Simulation summary

Within RPBE ΔSCF on r2SCAN+rVV10 geometries, a Ta atom (in a molecule with no bond to the surface; bonded to 5 N) of intact adsorbed Ta(NMe2)5 on bare, unpassivated (110) NiAl (coverage 1.08 per nm²) (remark: not checked against measurements; a charge-transfer final state, so the main line may lie higher; less sure for a transition metal in a compound) is found to have a core-level Ta 4f7/2 binding-energy shift (relative to Ta bonded to 5 N in gaseous Ta(NMe2)5, after adding the adsorbate-free surface's work function) of -0.38 eV.
A surface Ta atom (bonded to H and 3 N, and to O of the adsorbate; level with the adsorbate-free surface's top heavy atom) beside reacted acetic acid (split into C2H3O (on Ta), O (on Ta) and H (on Ta)) on bare θ-TaN(0001), ending in Ta (coverage 1.12 per nm²) was studied in r2SCAN ΔSCF on r2SCAN+rVV10 geometries (remark: its lab check passed, but had no case like this; the surface is metastable, as it has a lower form; other products may be lower), where its core-level Ta 4f7/2 binding-energy shift (relative to the substrate's own line) equals -0.38 eV, its initial-state part of the Ta 4f7/2 shift (relative to the substrate's own line) equals -0.02 eV and its final-state (screening) part of the Ta 4f7/2 shift (relative to the substrate's own line) equals -0.36 eV.